Computed values

* plasma-free ALD of W metal on W(110) by successive pulses of W(CO)6, O2 and NH3, doses: 10 Pa for 2 s then 100 Pa for 10 s then 100 Pa for 10 s, with 5 s purges: a mean-field microkinetic model on optB88-vdW//rev-vdW-DF2 (worse than guessing on published processes) (remark: this model missed its lab check; the model has no sink for the precursor's carbon, so any that stays limits growth; saturation is unsure, as dense layers rebuild the surface; self-limited growth) net W gain per ALD cycle at a substrate temperature of 300 °C 3.6 atoms/nm²